Calculated properties

When Ti6Al3C2N (Cm, #8) (-2.4% isotropic strain within the (010) plane) is calculated with r²SCAN, the first-shell C bond distance (max.) is 2.102 angstrom and the out-of-plane strain ε⊥ for the (010) orientation is 1.192 %. We ran HSE06+D3 on C2N2 (Pbca, #61) (pressure: 1 GPa) and found that its first-shell C bond distance (max.) is 1.152 angstrom and its ΔV/V0 is -10.40 %. When Co2C (Pnnm, #58) (-2.25% isotropic strain within the (001) plane) is calculated with r²SCAN, the first-shell C bond distance (max.) is 1.889 angstrom and the out-of-plane strain ε⊥ for the (001) orientation is 2.096 %.